According to r2SCAN, an O vacancy with added H near the interface of amorphous Al2O3 on amorphous InGa3Zn2O8 (1.2 Å into the amorphous Al2O3 from interface 1) (remark: one site in one model; one charge is only metastable; the passivant doesn't stay bonded at the defect; includes a wider rearrangement of the stack; its depth differs with its charge; the same calculation in HSE06 missed its lab check) has a thermodynamic transition level ε(+3/+1) relative to the valence band maximum of amorphous InGa$_3$Zn$_2$O$_8$ of 1.84 eV.
At the HISS level, interstitial F near the interface of amorphous HfO2 on amorphous InGa3Zn2O8 (0.1 Å into the amorphous HfO2 from interface 1, bonded to 1 Hf + 1 Zn at charge +1, bonded to 2 Hf + 1 Zn at charge -1) (remark: one site in one model; the same calculation in HSE06 missed its lab check) shows a thermodynamic transition level ε(+1/0) relative to the valence band maximum of amorphous InGa$_3$Zn$_2$O$_8$ of 1.92 eV and a thermodynamic transition level ε(0/-1) relative to the valence band maximum of amorphous InGa$_3$Zn$_2$O$_8$ of 1.84 eV.